| compound | experimental value | method | electron MFP at room temperature (r²SCAN, incl. SOC correction if any) [nm] | phonon contribution to the electrical resistivity at room temperature [μΩ cm] | r2SCAN resistivity of a square wire of width 8 nm at room temperature, including any spin-orbit correction [μΩ cm] | r2SCAN Drude scattering time τ of electrons at room temperature, including any SOC correction [fs] | resistivity anisotropy ρ_max/ρ_min (r2SCAN, with any spin-orbit correction) | electrical resistivity due to phonon scattering at room temperature in the direction of highest conductivity (r²SCAN plus any spin-orbit coupling correction) [μΩ cm] |
|---|---|---|---|---|---|---|---|---|
| D023 Al3Hf | resistivity 16.8 μΩ cm (293 K) | the Boltzmann equation for a metal (on r²SCAN's electron-phonon coupling, with PBEsol's spin-orbit correction) | 16.7 | 11.55 | 28.0 | 20.1 | 2.00 | 9.62 |